{"compound": "isolated Kr⁰–Pd⁰ atom pair", "system": "lowest electronic state found, head-on collision, by centre-of-mass energy", "method": "scalar-relativistic PBE0", "remark": "not checked against measurements", "distance of closest approach at 1000 eV [Å]": 0.658, "distance of closest approach at 3000 eV [Å]": 0.4681}
{"compound": "an isolated pair of neutral V and Y atoms", "system": "lowest electronic state found, head-on collision, by centre-of-mass energy", "method": "scalar-relativistic MP2", "remark": "not checked against measurements", "distance of closest approach at 100 eV [Å]": 1.028, "distance of closest approach at 300 eV [Å]": 0.804, "distance of closest approach at 1000 eV [Å]": 0.574, "distance of closest approach at 3000 eV [Å]": 0.395}
{"compound": "isolated Na⁰–Os⁰ atom pair", "system": "lowest electronic state found, head-on collision, by centre-of-mass energy", "method": "scalar-relativistic Hartree-Fock", "remark": "not checked against measurements; lacks spin-orbit coupling, which matters here", "distance of closest approach at 1 eV [Å]": 2.284, "distance of closest approach at 3 eV [Å]": 1.947, "distance of closest approach at 10 eV [Å]": 1.594, "distance of closest approach at 30 eV [Å]": 1.292, "distance of closest approach at 100 eV [Å]": 1.001}
{"compound": "isolated Re⁰–Bi⁰ atom pair", "system": "lowest electronic state found, head-on collision, by centre-of-mass energy", "method": "scalar-relativistic PBE0", "remark": "not checked against measurements; lacks spin-orbit coupling, which matters here", "distance of closest approach at 1 eV [Å]": 2.088, "distance of closest approach at 3 eV [Å]": 1.995, "distance of closest approach at 10 eV [Å]": 1.820, "distance of closest approach at 30 eV [Å]": 1.598, "distance of closest approach at 100 eV [Å]": 1.305}
{"compound": "an isolated pair of neutral In and W atoms", "system": "lowest electronic state found, head-on collision, by centre-of-mass energy", "method": "scalar-relativistic Hartree-Fock", "remark": "not checked against measurements", "distance of closest approach at 300 eV [Å]": 0.983, "distance of closest approach at 1000 eV [Å]": 0.739, "distance of closest approach at 3000 eV [Å]": 0.543}
{"compound": "isolated B⁰–Ag⁰ atom pair", "system": "lowest electronic state found, head-on collision, by centre-of-mass energy", "method": "scalar-relativistic ωB97M-V", "remark": "not checked against measurements", "distance of closest approach at 1 eV [Å]": 1.534, "distance of closest approach at 3 eV [Å]": 1.429, "distance of closest approach at 10 eV [Å]": 1.238, "distance of closest approach at 30 eV [Å]": 1.026, "distance of closest approach at 100 eV [Å]": 0.797, "distance of closest approach at 300 eV [Å]": 0.598}
{"compound": "an isolated pair of neutral Cs and Pt atoms", "system": "lowest electronic state found, head-on collision, by centre-of-mass energy", "method": "scalar-relativistic LDA", "remark": "not checked against measurements", "distance of closest approach at 300 eV [Å]": 1.026, "distance of closest approach at 1000 eV [Å]": 0.772, "distance of closest approach at 3000 eV [Å]": 0.569}
{"compound": "isolated Ag⁰–Pt⁰ atom pair", "system": "lowest electronic state found, head-on collision, by centre-of-mass energy", "method": "scalar-relativistic r2SCAN", "remark": "not checked against measurements", "distance of closest approach at 300 eV [Å]": 0.984, "distance of closest approach at 1000 eV [Å]": 0.744, "distance of closest approach at 3000 eV [Å]": 0.548}
{"compound": "isolated neutral Ar–Ar atom pair", "system": "lowest electronic state found, head-on collision, by centre-of-mass energy", "method": "scalar-relativistic PBE0", "remark": "the same calculation in r2SCAN missed its lab check on noble gases' repulsion below 80 eV", "distance of closest approach at 1 eV [Å]": 2.429, "distance of closest approach at 3 eV [Å]": 2.114, "distance of closest approach at 10 eV [Å]": 1.742, "distance of closest approach at 30 eV [Å]": 1.363, "distance of closest approach at 100 eV [Å]": 0.986, "distance of closest approach at 300 eV [Å]": 0.717}
{"compound": "an isolated pair of neutral Mo and Sn atoms", "system": "lowest electronic state found, head-on collision, by centre-of-mass energy", "method": "scalar-relativistic ωB97M-V", "remark": "not checked against measurements", "distance of closest approach at 1000 eV [Å]": 0.702, "distance of closest approach at 3000 eV [Å]": 0.501}
{"compound": "an isolated pair of neutral Rh and Pt atoms", "system": "lowest electronic state found, head-on collision, by centre-of-mass energy", "method": "scalar-relativistic LDA", "remark": "not checked against measurements; lacks spin-orbit coupling, which matters here", "distance of closest approach at 1 eV [Å]": 1.747, "distance of closest approach at 3 eV [Å]": 1.699, "distance of closest approach at 10 eV [Å]": 1.586, "distance of closest approach at 30 eV [Å]": 1.419, "distance of closest approach at 100 eV [Å]": 1.186}
{"compound": "isolated Be⁰–P⁰ atom pair", "system": "lowest electronic state found, head-on collision, by centre-of-mass energy", "method": "scalar-relativistic CCSD(T)", "remark": "not checked against measurements", "distance of closest approach at 1000 eV [Å]": 0.2498, "distance of closest approach at 3000 eV [Å]": 0.1324}
{"compound": "isolated Ni⁰–W⁰ atom pair", "system": "lowest electronic state found, head-on collision, by centre-of-mass energy", "method": "scalar-relativistic PBE0", "remark": "not checked against measurements", "distance of closest approach at 300 eV [Å]": 0.851, "distance of closest approach at 1000 eV [Å]": 0.645, "distance of closest approach at 3000 eV [Å]": 0.4711}
{"compound": "isolated Mg⁰–Zn⁰ atom pair", "system": "lowest electronic state found, head-on collision, by centre-of-mass energy", "method": "scalar-relativistic LDA", "remark": "not checked against measurements", "distance of closest approach at 1 eV [Å]": 2.134, "distance of closest approach at 3 eV [Å]": 1.849, "distance of closest approach at 10 eV [Å]": 1.479, "distance of closest approach at 30 eV [Å]": 1.156, "distance of closest approach at 100 eV [Å]": 0.882, "distance of closest approach at 300 eV [Å]": 0.664}
{"compound": "isolated B⁰–Tl⁰ atom pair", "system": "lowest electronic state found, head-on collision, by centre-of-mass energy", "method": "scalar-relativistic LDA", "remark": "not checked against measurements; lacks spin-orbit coupling, which matters here", "distance of closest approach at 1 eV [Å]": 1.615, "distance of closest approach at 3 eV [Å]": 1.523, "distance of closest approach at 10 eV [Å]": 1.343, "distance of closest approach at 30 eV [Å]": 1.119, "distance of closest approach at 100 eV [Å]": 0.861}
{"compound": "isolated Mg⁰–Kr⁰ atom pair", "system": "lowest electronic state found, head-on collision, by centre-of-mass energy", "method": "scalar-relativistic CCSD(T)", "remark": "not checked against measurements", "distance of closest approach at 1000 eV [Å]": 0.4826, "distance of closest approach at 3000 eV [Å]": 0.3154}
{"compound": "isolated N⁰–Cr⁰ atom pair", "system": "lowest electronic state found, head-on collision, by centre-of-mass energy", "method": "scalar-relativistic CCSD(T)", "remark": "not checked against measurements", "distance of closest approach at 1000 eV [Å]": 0.3501, "distance of closest approach at 3000 eV [Å]": 0.2166}
{"compound": "an isolated pair of neutral Pd and Te atoms", "system": "lowest electronic state found, head-on collision, by centre-of-mass energy", "method": "scalar-relativistic ωB97M-V", "remark": "not checked against measurements", "distance of closest approach at 1000 eV [Å]": 0.719, "distance of closest approach at 3000 eV [Å]": 0.520}
{"compound": "an isolated pair of neutral Cr atoms", "system": "lowest electronic state found, head-on collision, by centre-of-mass energy", "method": "scalar-relativistic Hartree-Fock", "remark": "not checked against measurements", "distance of closest approach at 10 eV [Å]": 1.460, "distance of closest approach at 30 eV [Å]": 1.152, "distance of closest approach at 100 eV [Å]": 0.887, "distance of closest approach at 300 eV [Å]": 0.690, "distance of closest approach at 1000 eV [Å]": 0.508, "distance of closest approach at 3000 eV [Å]": 0.3418}
{"compound": "an isolated pair of neutral Ta and Au atoms", "system": "lowest electronic state found, head-on collision, by centre-of-mass energy", "method": "scalar-relativistic r2SCAN", "remark": "not checked against measurements; lacks spin-orbit coupling, which matters here", "distance of closest approach at 1 eV [Å]": 1.934, "distance of closest approach at 3 eV [Å]": 1.857, "distance of closest approach at 10 eV [Å]": 1.696, "distance of closest approach at 30 eV [Å]": 1.488, "distance of closest approach at 100 eV [Å]": 1.234, "distance of closest approach at 300 eV [Å]": 1.003}
{"compound": "an isolated pair of neutral Si and Ge atoms", "system": "lowest electronic state found, head-on collision, by centre-of-mass energy", "method": "scalar-relativistic Hartree-Fock", "remark": "not checked against measurements", "distance of closest approach at 1000 eV [Å]": 0.4802, "distance of closest approach at 3000 eV [Å]": 0.3187}
{"compound": "isolated Si⁰–Rh⁰ atom pair", "system": "lowest electronic state found, head-on collision, by centre-of-mass energy", "method": "scalar-relativistic r2SCAN", "remark": "not checked against measurements", "distance of closest approach at 1 eV [Å]": 1.574, "distance of closest approach at 3 eV [Å]": 1.520, "distance of closest approach at 10 eV [Å]": 1.396, "distance of closest approach at 30 eV [Å]": 1.221, "distance of closest approach at 100 eV [Å]": 0.992, "distance of closest approach at 300 eV [Å]": 0.764}
{"compound": "isolated O⁰–Cs⁰ atom pair", "system": "lowest electronic state found, head-on collision, by centre-of-mass energy", "method": "scalar-relativistic Hartree-Fock", "remark": "not checked against measurements", "distance of closest approach at 1 eV [Å]": 1.809, "distance of closest approach at 3 eV [Å]": 1.644, "distance of closest approach at 10 eV [Å]": 1.397, "distance of closest approach at 30 eV [Å]": 1.180, "distance of closest approach at 100 eV [Å]": 0.942, "distance of closest approach at 300 eV [Å]": 0.707}
{"compound": "an isolated pair of neutral Cl and Pt atoms", "system": "lowest electronic state found, head-on collision, by centre-of-mass energy", "method": "scalar-relativistic MP2", "remark": "not checked against measurements", "distance of closest approach at 300 eV [Å]": 0.837, "distance of closest approach at 1000 eV [Å]": 0.604}